Within DFT-PBEsol, a H interstitial ($\mathrm{H_{i}}$) in zinc-blende Ge$_{0.5}$Si$_{0.5}$ [No. 216] (ordered cell, defect charge -1) (remark: from a small supercell, whose images affect the defect strongly) is found to have a distance from H to Ge (the 4th to 6th nearest Ge) of 2.94 Å and a stretching force constant between H and Ge (the 4th to 6th nearest Ge) of 0.2 eV/Å².
Interstitial H in diamond-cubic Ge [Fd-3m] (charge -1) was studied in DFT-r2SCAN, where its distance from H to Ge (the 8th to 10th nearest Ge) equals 2.97 Å and its stretching force constant between H and Ge (the 8th to 10th nearest Ge) equals 0.1 eV/Å².